Ba2Nb5O9 [P4/mmm], (201) surface
functional: r²SCAN
surface formation energy: 1.47 J/m^2

PbZr2O6 [P-31m]
functional: r²SCAN
mass per unit volume: 6.86 g cm⁻³
energy relative to the most stable decomposition products: 143 meV per atom
atomization energy per atom: 6.14 eV atom⁻¹

hexagonal Fe₃Sn(11-20) slab
functional: r²SCAN
work function Φ: 4.15 eV

MgB₉N [#166]
functional: r²SCAN
formation energy from the elements: -0.43 eV atom⁻¹

LiTi₂S₄ [#12]
functional: G0W0 from r2SCAN
G0W0 band narrowing at the Fermi level (r2SCAN starting point): 2 %
G0W0 occupied bandwidth (r2SCAN starting point): 6.50 eV
Fermi-level renormalisation factor Z from single-shot GW on r²SCAN: 0.578

BaZnGa [#187]
functional: r²SCAN
a* − b*: -5.3

Ca₂BN [#62]
functional: HSE
computed E_gap: 0.00 eV

scheelite-type barium tungstate [#88], gap: own, wavelength: 2000, height: 400
functional: r2SCAN, with independent particles
max. principal RI (λ = 2000 nm): 1.96

Sc₅S₆ [#12]
functional: GGA-PBEsol
mass per unit volume: 3.44 g cm⁻³
energy relative to the most stable decomposition products: -30 meV per atom
DOS(EF): 0.41 per eV per atom

olivine-type beryllium aluminate
functional: BSE on r2SCAN
beryllium K-edge XANES linear dichroic signal: 22.48 Mb
BSE depth of the lowest-energy Be K-edge XAS peak below the CBM: 0.7 eV

InTa₇O₁₉ [#188]
functional: HSE
computed minimum direct band gap: 3.70 eV

YIr₃P [#129]
functional: r²SCAN
cell volume per atom: 16.7 Å3/atom